Computed values

Compound & Symmetry & Theory & Single-crystal elastic constant C11 [GPa] & Single-crystal elastic constant C12 [GPa] & Single-crystal elastic constant C13 [GPa] & Single-crystal elastic constant C33 [GPa] & Single-crystal elastic constant C44 [GPa] \\
\hline
rhombohedral TiMoN & No. 160 & PET-OMAD-S (machine-learned potential) & 354.7 & 147.0 & 169.6 & 399.8 & -1.18 \\